Computed values

| Compound | System | Method | Remark | ΔEB(O 1s, initial state) with respect to the pristine-film O average [eV] | Initial-state O 1s core-level shift (CLS) from the same atom's binding energy in the pristine structure [eV] |
|---|---|---|---|---|---|
| amorphous InGaZnO4 (cooled at 3 K/ps) | O atom (bonded to 3 In and 1 Zn; 3.21 Å from the defect) at interstitial H (charge +1; as a hydroxyl; nearest metals In at 2.5 Å, In at 2.7 Å, In at 2.7 Å, Zn at 2.7 Å and Ga at 2.7 Å) | r2SCAN | not checked against measurements; a learned potential made the glass; without the cell's charged background, about 0.2 eV higher per unit of positive charge; with the core hole its sign may differ | 0.25 | 0.12 |
| a-In–Ga–Zn–O with cation ratio In:Ga:Zn = 2:1:1 | O atom (bonded to 2 In, 1 Ga and 1 Zn; 3.50 Å from the defect) at an O vacancy holding two H (charge +2; as one H on metal and a hydroxyl; the missing O was bonded to 1 In, 1 Ga and 1 Zn; nearest metals Ga at 1.8 Å, Zn at 2.1 Å, In at 2.1 Å, Ga at 3.0 Å and Zn at 3.6 Å) | r2SCAN | not checked against measurements; a learned potential made the glass; includes a lasting rearrangement of the glass; without the cell's charged background, about 0.2 eV higher per unit of positive charge; with the core hole its sign may differ | 0.12 | 0.21 |
| a-In–Ga–Zn–O with cation ratio In:Ga:Zn = 1:3:6 | O atom (neighbours Ga at 1.82 Å (which has 4 O), Zn at 1.87 Å (4 O), Zn at 1.90 Å (4 O); 2.68 Å from the defect) at interstitial H (charge -1; as H on metal; nearest metals Zn at 1.6 Å, Zn at 1.6 Å, In at 2.7 Å, Zn at 3.1 Å and Zn at 3.2 Å) | r2SCAN | not checked against measurements; a learned potential made the glass; usually not the lowest form at this charge; includes a lasting rearrangement of the glass; without the cell's charged background, about 0.2 eV higher per unit of positive charge; with the core hole its sign may differ | -0.74 | -1.12 |
| a-In–Ga–Zn–O with cation ratio In:Ga:Zn = 3:1:1 | O atom (bonded to 2 In and 1 Zn; 3.55 Å from the defect) at an O vacancy (charge +2; the missing O was bonded to 2 In and 1 Zn; nearest metals In at 2.6 Å, In at 2.6 Å, Zn at 2.9 Å, Ga at 3.1 Å and In at 3.5 Å) | r2SCAN | not checked against measurements; a learned potential made the glass; includes a lasting rearrangement of the glass; without the cell's charged background, about 0.2 eV higher per unit of positive charge; with the core hole its sign may differ | -0.49 | 0.05 |
| amorphous In-Ga-Zn oxide (In:Ga:Zn = 1:3:2) | O atom (bonded to 2 In and 2 Zn; to 2 In and 1 Zn without the defect; 3.82 Å from the defect) at interstitial H (charge -1; as a hydroxyl; nearest metals Ga at 2.4 Å, Ga at 2.5 Å, Zn at 2.6 Å, Zn at 2.7 Å and In at 2.8 Å) | r2SCAN | not checked against measurements; a learned potential made the glass; metals trap two of the electrons, and in HSE06 such forms are almost never as stable as charge +1; without the cell's charged background, about 0.2 eV higher per unit of positive charge; with the core hole its sign may differ | 0.30 | 0.61 |
| amorphous In-Ga-Zn oxide (In:Ga:Zn = 4:1:1) | O atom (bonded to 2 In and 2 Ga; 3.60 Å from the defect) at an O vacancy holding two H (charge 0; as two H on metals; the missing O was bonded to 2 In, 1 Ga and 1 Zn; nearest metals Ga at 2.0 Å, In at 2.4 Å, Zn at 2.4 Å, In at 2.5 Å and In at 3.2 Å) | r2SCAN | not checked against measurements; a learned potential made the glass; with the core hole its sign may differ | -0.06 | 0.05 |
| amorphous In-Ga-Zn oxide (In:Ga:Zn = 2:1:3) | O atom (bonded to 2 Ga and 2 Zn; to 1 Ga and 2 Zn without the defect; 3.84 Å from the defect) at interstitial H (charge +1; as a hydroxyl; nearest metals Zn at 2.3 Å, Zn at 2.4 Å, Ga at 2.5 Å, In at 2.9 Å and In at 2.9 Å) | r2SCAN | not checked against measurements; a learned potential made the glass; without the cell's charged background, about 0.2 eV higher per unit of positive charge; with the core hole its sign may differ | -0.24 | 0.31 |
| Ga₂O₃ (amorphous) | O atom (neighbours Ga at 1.82 Å (which has 4 O), Ga at 1.92 Å (5 O), Ga at 1.98 Å (4 O); 2.71 Å from the defect) at an O vacancy holding one H (charge +1; as H on metal; the missing O was bonded to 3 Ga; nearest metals Ga at 1.8 Å, Ga at 2.0 Å, Ga at 2.9 Å, Ga at 3.0 Å and Ga at 3.4 Å) | r2SCAN | not checked against measurements; a learned potential made the glass; without the cell's charged background, about 0.2 eV higher per unit of positive charge; with the core hole its sign may differ | 0.17 | 0.32 |
| amorphous In-Ga-Zn oxide (In:Ga:Zn = 2:2:1) | O atom (bonded to 1 In, 1 Ga and 1 Zn; 1.74 Å from the defect) at interstitial H (charge -1; as a hydroxyl; nearest metals Zn at 2.5 Å, Ga at 2.5 Å, In at 2.8 Å, Zn at 2.8 Å and In at 3.0 Å) | r2SCAN | not checked against measurements; a learned potential made the glass; metals trap two of the electrons, and in HSE06 such forms are almost never as stable as charge +1; without the cell's charged background, about 0.2 eV higher per unit of positive charge; with the core hole its sign may differ | -0.49 | 0.14 |
| amorphous In-Zn mixed oxide with a molar In-to-Zn ratio of 1:2 | O atom (bonded to 2 In and 2 Zn; 2.62 Å from the defect) at interstitial H (charge -1; as a hydroxyl; nearest metals Zn at 2.5 Å, Zn at 2.5 Å, Zn at 2.6 Å, Zn at 2.6 Å and In at 2.7 Å) | r2SCAN | not checked against measurements; a learned potential made the glass; it may ionize in a larger cell; metals trap two of the electrons, and in HSE06 such forms are almost never as stable as charge +1; without the cell's charged background, about 0.2 eV higher per unit of positive charge; with the core hole its sign may differ | -0.04 | -0.16 |
| amorphous In-Ga-Zn oxide (In:Ga:Zn = 5:1:3) | O atom (bonded to 2 In and 2 Zn; 3.09 Å from the defect) at an O vacancy holding one H (charge -1; as H on metal; the missing O was bonded to 2 In, 1 Ga and 1 Zn; nearest metals Ga at 2.0 Å, In at 2.2 Å, In at 2.2 Å, Zn at 2.3 Å and In at 3.4 Å) | r2SCAN | not checked against measurements; a learned potential made the glass; it may ionize in a larger cell; metals trap two of the electrons, and in HSE06 such forms are almost never as stable as charge +1; without the cell's charged background, about 0.2 eV higher per unit of positive charge; with the core hole its sign may differ | -0.10 | 0.08 |
| amorphous In-Ga-Zn oxide (In:Ga:Zn = 10:1:1) | O atom (bonded to 3 In; 3.98 Å from the defect) at an O vacancy (charge +2; the missing O was bonded to 4 In; nearest metals In at 2.1 Å, In at 2.3 Å, In at 2.7 Å, In at 2.9 Å and In at 3.2 Å) | r2SCAN | not checked against measurements; a learned potential made the glass; without the cell's charged background, about 0.2 eV higher per unit of positive charge; with the core hole its sign may differ | -0.06 | -0.04 |